DFT results

dissociation of adsorbed NCCN into adsorbed CCN and N on Ru(10-15)
functional: rev-vdW-DF2
N-C bond length in the transition state (breaking bond): 1.94 angstrom
imaginary frequency of the transition state (magnitude, rigid slab): 501 1/cm
net Bader charge on the adsorbate in the activated complex: -1.88 e
E_ZPE(TS) − E_ZPE(IS): -0.08 eV

the reaction CH3NC(CH3)NCH2* → CH3CNCH3* + CH2N* on Al/Sc-terminated Al3Sc(111)
functional: rev-vdW-DF2
N-C bond length in the transition state (breaking bond): 1.89 angstrom
imaginary frequency of the transition state (magnitude, rigid slab): 347 1/cm
net Bader charge on the adsorbate in the activated complex: -2.82 e
E_ZPE(TS) − E_ZPE(IS): -0.08 eV